According to PBEsol ΔSCF on r²SCAN+rVV10 geometries, a surface Ga atom (bonded to 4 O; 2.1 Å below the adsorbate-free surface's top heavy atom) beside reacted GaMe3 (split into C2H6Ga (on O) and CH3 (on Ga)) on amorphous InGaZnO4 with 6.9 OH groups/nm² (adsorbed at a surface density of 0.86 × 10¹⁴ per cm²) (remark: its lab check passed, but had no case like this; one small patch, and a learned potential made the glass; the surface is metastable, as it has a lower form; other products may be lower) has an EB(Ga 2p3/2) − EB(substrate Ga 2p3/2) of 0.62 eV.